DFT results

compound & symmetry & method & index of refraction at 23° to the a-axis for a wavelength of 589 nm & n at 589 nm along the indicatrix axis 10° from the crystallographic c axis & refractive index for 589 nm light polarised parallel to the b-axis \\
\hline
monoclinic Ba$_4$PtRe$_2$O$_{12}$ & C2/m, no. 12 & r2SCAN shifted to the HSE06 gap & 2.43 & 2.96 & 3.00 \\